Compound, Space group, Case, Method, Remark, Result
BiGaO3, "R-3, no. 148", -, SevenNet-0+D3(BJ) (machine-learned potential), doubtful: it relaxed to a cell whose proportions differ from the given one's by over 8%; without LO-TO splitting, highest zone-center phonon 605 cm⁻¹
WZr3SeTe7, Pm, -, rev-vdW-DF2, -, formation energy -0.6 eV per atom
Ba4Zr3SnO12, P4/mmm, -1% biaxial strain in the (001) plane, MACE-MPA-0 (machine-learned potential), -, lowest optical phonon at the zone centre (negative if imaginary) 58.51 cm⁻¹
Co3Cu2, "P3m1, no. 156", +2% biaxial strain parallel to (0001), DFT (PBE), -, magnetic moment 1.0 μB per atom